single Al atom adsorbed on Ru(0001) at a biaxial strain of −1.5% | GGA-PBEsol (remark: the same calculation in r2SCAN+rVV10 missed its lab check on metal adatoms) | adsorption energy from the free atom (negative if bound) -4.373 eV
As_Sn defect in a free-standing 1T-SnSe2 monolayer | rev-vdW-DF2 (remark: a lower bound, as the guest's own compounds aren't counted; not checked against measurements) | formation energy when neutral (Sn-rich, with As from solid As) 1.35 eV | formation energy when neutral (Se-rich, with As from solid As) 0.54 eV
cubic ZnS (F-43m) with a 1.56% I fraction on the S sublattice (4.0×10²⁰ cm⁻³), periodic dopants in charge state q = 0, undoped lattice parameters from r2SCAN | r²SCAN (remark: the same calculation in HSE06 missed its lab check) | change from spin-orbit coupling in the optical effective mass (undoped host with as many electrons in rigid bands) 0.0 %
acidic Si–O hydrolysis (cluster: Si(CH3)(OH)2-OSiH3, model for: low-k SiCOH, etchant: aq. H3O⁺), explicit solvation by 2 further H2O, 1 mol dm⁻³ etchant, by an associative mechanism | B3LYP-D4/C-PCM (remark: this method missed its lab check; probably too high, as the hydronium must stay beside the bond) | Gibbs energy rise at 25 °C (between the two points that set ωB97M-V's barrier) 97.8 kJ/mol
β-gallium sesquioxide, defect pair of a Fe-on-Ga substitution and a H interstitial defect, charge 0, spin 2, on the Ga site with 6 O at a mean 2.00 Å, about C1 symmetry, nucleus: O with 3 Ga at 1.85 to 2.08 Å and 1 Fe at 2.07 Å, 2.07 Å from the atom with the most spin | DD-PBE0 on HSE06 geometries | isotropic ¹⁷O hyperfine coupling a -9.39 MHz | axial ¹⁷O hyperfine coupling b (A∥ = a + 2b) -1.75 MHz | quadrupole coupling eQVzz/h of ¹⁷O -3.17 MHz | net spin on the atom (in its Voronoi cell) 0.051 electrons
amorphous Si2N2O network, reaction Si-O + CH3OH → Si-OCH3 + H-O of one molecule with one Si-O bond, for one representative 1.64 Å Si–O bond, attacked Si coordinated by 1 O and 3 N, leaving O by 2 Si, Si–O–Si angle 114° | rev-vdW-DF2 on r2SCAN+rVV10 geometries (remark: barely checked against measurements; a learned potential made the glass; probably about 0.2 eV too low, to judge by coupled cluster on molecules; the attacked bond doesn't fully break; a higher saddle may lie on the way) | transition-state energy (relative to the free gas and the empty glass) 3.38 eV
WO3 (P21/c), interstitial Ru | HSE (remark: a lower state may be missing; a less sure level; this method missed its lab check on levels) | emission width at 300 K (electron capture at charge +5) 0.56 eV
aqueous cleavage of the Si-H bond of Si-H at a corner of a ten-atom cage cut from silicon and capped with H, as on a (111) face (a cluster model of silicon) by NH2O⁻, explicit solvation by 3 further H2O, 1 mol dm⁻³ etchant, by an associative mechanism | ωB97M-V/C-PCM//B3LYP-D4 (remark: this method missed its lab check) | Gibbs energy of the reactant complex relative to the separated reactants (25 °C) 34.9 kJ/mol | Gibbs energy of the first transition state relative to the separated reactants (Si-O forms, 25 °C) 34.6 kJ/mol | Gibbs energy of the first intermediate relative to the separated reactants (adduct, 25 °C) 1.9 kJ/mol | Gibbs energy of the second transition state relative to the separated reactants (Si-H breaks, 25 °C) 96.8 kJ/mol | Gibbs energy of the second intermediate relative to the separated reactants (with the bond broken and a new group on the center, 25 °C) 70.0 kJ/mol | Gibbs energy of the third transition state relative to the separated reactants (H transfer, 25 °C) 84.2 kJ/mol